PET-MAD-S 1.6 (machine-learned potential) predicts that cubic Cd$_3$GeN [Pm$\bar{3}$m] (same cell size and shape as Mg$_3$GeN) has a lowest optical phonon at the zone centre (negative if imaginary) of 49.34 cm⁻¹. HSE06 predicts that rhombohedral La$_2$PtTe [R$\bar{3}$m] has an elastic Debye temperature of 178.2 K. PET-OMAD-S (machine-learned potential) predicts that MgCuP [P4/nmm] has a volume of 14.8 Å³ per atom. PBEsol predicts that monoclinic MoZr$_5$ [C2/m] (+1.2% (001) biaxial strain) (remark: without LO-TO splitting) has a highest zone-center phonon of 193 cm⁻¹. r2SCAN gives RbLiBr2 [Immm] (at 3 GPa) a longest distance from Br to its first shell of neighbours of 2.471 Å and a change in volume of -12.21 %. r2SCAN predicts that orthorhombic AlMnSn [Pnma] (+1.6% (001) biaxial strain) has a lowest optical phonon at the zone centre (negative if imaginary) of 94.68 cm⁻¹. HSE06+D3 predicts that hexagonal AgCN (silver(I) cyanide) [P6mm] has a theoretical band gap of 3.36 eV. TPSS predicts that monoclinic BaSn$_2$Te$_3$ [C2/c] (remark: doubtful: it includes the strain energy of another functional's geometry) has a formation energy of -0.74 eV per atom. r²SCAN+D3(BJ) predicts that orthorhombic Br$_4$Na$_2$Pb [Cmmm] has a volume of 30.4 Å³ per atom. WC gives CuAg3 [Pm-3m] (remark: without LO-TO splitting) a highest zone-center phonon of 208 cm⁻¹. HISS predicts that rhombohedral Au$_3$RbSi [R3m] (+1.5% (11$\bar{2}$0) biaxial strain) has a theoretical band gap of 0.24 eV. optB88-vdW gives monoclinic Cu$_3$S$_2$SeTaTe [Cm] a volume of 23.1 Å³ per atom. r2SCAN predicts that orthorhombic GaIn$_3$P$_2$Sb$_2$ [Pmm2] has a volume of 28.7 Å³ per atom. r2SCAN predicts that hexagonal FeSbV [P6$_3$/mmc] (+3% axial strain along [1$\bar{1}$00] at fixed cross-section) has a theoretical band gap of 0.00 eV. r²SCAN+rVV10 gives Cd4SSeTe2 [Pmm2] (remark: without LO-TO splitting) a highest zone-center phonon of 233 cm⁻¹. r2SCAN gives tetragonal AgCoSc$_2$ [P4/mmm] (under 3 GPa pressure) a density of states within about 0.2 eV of the Fermi level of 0.572 states/eV per atom, a mean Fermi velocity of 4.884 10⁵ m/s, a spin polarisation near the Fermi level of 21.42 % and a largest spin moment on one atom of 1.318 μB.